compound & case & functional & remark & calculated mean energy of the in-gap impurity band above the valence band maximum [eV] & calculated lower edge of the impurity band (IB) in the bandgap relative to E$_{V}$ [eV] & calculated in-gap impurity band top (VBM = 0) [eV] & in-gap impurity band (IB) occupancy [%] & Sn character of the in-gap impurity band [%] & total projected weight of the in-gap impurity states on Sn's neighbors [%] \\
\hline
zinc-blende SiC (3C, F-43m) containing 4.5×10²⁰ Sn atoms/cm³ in place of 0.926% of the C atoms & regularly spaced neutral dopants, constrained to the pristine r2SCAN cell, no SO coupling & TASK on r2SCAN geometries & not checked against measurements & 0.83 & 0.77 & 0.90 & 100 & 32 & 19 \\